First-principles data

When the reaction Si-H* + B(OEt)3 → Si-B(OEt)2* + EtOH (ligand exchange on a hydrogen-ended surface) on dimerized silicon (100)-(2×1) with one Si–H bond per dimer atom (cell area 1.18 nm²) is calculated with r2SCAN+rVV10, the change in the cell's outward dipole (at the transition state, from the surface before the step) is 0.70 e Å, the Hirshfeld charge of the reacting Si atom (at the transition state) is -0.08 e, the Hirshfeld charge of the reacting H atom (at the transition state) is 0.11 e, the Hirshfeld charge of the reacting B atom (at the transition state) is 0.26 e, the Hirshfeld charge of the reacting O atom (at the transition state) is -0.07 e and the change in the cell's outward dipole (after the step, with any gaseous product gone, from the surface before the step) is 0.35 e Å.